DFT results

At the r²SCAN level, an In atom (neighbours O at 2.06, 2.15, 2.15, 2.15 and 2.23 Å; nearest metal Zn at 3.01 Å; 2.72 Å from the defect) at interstitial H (charge 0; as H on metal; nearest metals Zn at 1.8 Å, In at 2.1 Å, In at 2.7 Å, Ga at 3.2 Å and In at 3.5 Å) in melt-quenched amorphous InGaZnO4 (quench rate 270 K/ps) (remark: a learned potential made the glass; the structure isn't a minimum in HSE06; this method's Ga and In couplings were 30 to 70% too small in two measured radicals; the isotropic part lacks core polarization; this form is never the stable one in HSE06) shows a Fermi contact term for ¹¹⁵In of -58.4 MHz, a smallest-magnitude principal value of the ¹¹⁵In hyperfine tensor of -56.9 MHz, a ¹¹⁵In HFCC (intermediate-magnitude principal component) of -57.8 MHz and a principal hyperfine parameter A_ii of ¹¹⁵In (largest in magnitude) of -60.6 MHz.